DFT results

DFT (PBEsol) predicts that VCo<sub>3</sub>Al<sub>2</sub> (P4/mmm) has a calculated band gap of 0.00 eV. TM gives SnPbC<sub>2</sub>Si<sub>8</sub> (P1) a calculated band gap of 0.00 eV. BEEF-vdW gives L12 VIr<sub>3</sub> (at p = 6 GPa) a calculated band gap of 0.00 eV. HSE06 hybrid DFT predicts that BaMgAlSn<sub>2</sub> (I-4m2) (shear strain of +0.75% between the [001] and [100] directions) has a calculated band gap of 0.00 eV. optB88-vdW predicts that TaSi<sub>3</sub>Ge<sub>4</sub> (R3m) has a calculated band gap of 0.00 eV. DFT (PBEsol) predicts that BaCuZn<sub>2</sub>Ga (Imm2) (constrained to the BaAgZn<sub>2</sub>Ga lattice) has a calculated band gap of 0.00 eV. HSE06+D3 predicts that InGa<sub>3</sub>Te<sub>3</sub>S (P3m1) (-2% equibiaxial strain in (0001)) has a calculated band gap of 1.54 eV. HSE06 hybrid DFT predicts that KCd2InSe4 (I-42m) (+3% biaxial strain in the (001) plane, other dimensions held) (remark: doubtful: it relaxed to a cell whose proportions differ from the given one's by over 8%) has a calculated band gap of 1.43 eV. r2SCAN+rVV10 gives BeHg3Se2Te2 (Pmm2) a calculated band gap of 0.00 eV. r2SCAN+D3(BJ) predicts that HfZrS4 (P2/m) (-0.8% biaxial strain in the (001) plane) has a calculated band gap of 1.14 eV. HSE06 hybrid DFT gives Cu<sub>2</sub>CdTiS<sub>2</sub>Se<sub>2</sub> (Fmm2) a calculated band gap of 1.50 eV. DFT-LDA predicts that MgScZn<sub>2</sub> (Fm-3m) has a calculated band gap of 0.00 eV. GAM predicts that CaTlO<sub>6</sub>I (P312) has a calculated band gap of 1.51 eV. GW (G0W0@HSE06) predicts that BaPtSO6 (P312) has a calculated band gap of 4.82 eV. LC-ωPBE predicts that Al<sub>4</sub>InNPAs<sub>3</sub> (Cm) has a calculated band gap of 6.03 eV. HSE06 hybrid DFT predicts that SnSb<sub>2</sub>Te<sub>4</sub> (R-3m) ((0001) in-plane biaxial strain of +2.4%, no out-of-plane cell relaxation) has a calculated band gap of 0.60 eV. HISS+SOC predicts that Pd3Ni3Ge2Si (P-62m) has a calculated band gap of 0.00 eV. TASK gives Cs3KAu2AsP (Pm) (+1% biaxial strain in the (001) plane) a calculated band gap of 1.68 eV. HSE06 hybrid DFT predicts that GaNbF<sub>6</sub> (Fm-3m) has a calculated band gap of 4.68 eV. DFT (PBEsol) gives W<sub>2</sub>Cr<sub>3</sub>Si (Amm2) a calculated band gap of 0.00 eV. DFT-LDA gives Al<sub>3</sub>AsSb<sub>2</sub> (P3m1) (at p = 2 GPa) a calculated band gap of 0.39 eV. SOGGA gives Sc<sub>6</sub>TeO<sub>12</sub> (R-3) a calculated band gap of 3.49 eV. HSE06 hybrid DFT gives MgHg3S2Te2 (R3m) (+1% biaxial strain in the (0001) plane) a calculated band gap of 0.00 eV. r2SCAN+D3(BJ) gives RbK2LaBr6 (R3) a calculated band gap of 4.57 eV. vdW-DF-C09 predicts that Cs<sub>2</sub>KRhCl<sub>6</sub> (Fm-3m) has a calculated band gap of 1.63 eV. HSE03 gives SnHfTa<sub>2</sub>S<sub>8</sub> (P2/m) a calculated band gap of 0.00 eV. r2SCAN+SOC predicts that CrAl<sub>3</sub> (I4/mmm) (remark: not the ground state) has a calculated band gap of 0.00 eV. DFT (PBEsol) gives TiCu<sub>3</sub>In<sub>2</sub> (P4/mmm) a calculated band gap of 0.00 eV. HSE06 hybrid DFT gives In<sub>3</sub>Al<sub>2</sub>P<sub>3</sub>As<sub>2</sub> (R3m) a calculated band gap of 1.45 eV. optB86b-vdW gives CoSi (Pnma) (+1% [010] uniaxial strain, lateral dimensions fixed) a calculated band gap of 0.00 eV. optPBE-vdW predicts that Ti3Ni2Au3 (P-62m) has a calculated band gap of 0.00 eV. DFT-LDA predicts that In2Al2N3As (Cmm2) has a calculated band gap of 0.00 eV.